DFT results

GaVO4 in I41/amd; DFT (r2SCAN) (remark: doubtful); mean electron mass 1.95 electron masses